Computed values

We ran rev-vdW-DF2 on CH<sub>3</sub>CH<sub>2</sub>CH<sub>2</sub>CH on Al-terminated gamma-TiAl(110) and found that its shortest bond from adsorbate C to surface Al is 2.19 Å, its shortest bond from adsorbate C to surface Ti is 2.26 Å, its shortest bond from adsorbate H to surface Ti is 1.95 Å, its C-H bond length within the adsorbate is 1.16 Å and its longest C-C bond length within the adsorbate is 1.55 Å.
When CH<sub>3</sub>CH<sub>2</sub>CH adsorbed on θ-CuAl<sub>2</sub>(001) with Al termination is calculated with rev-vdW-DF2, the shortest bond from adsorbate C to surface Al is 2.00 Å, the longest C-H bond length within the adsorbate is 1.11 Å and the C-C bond length within the adsorbate is 1.53 Å.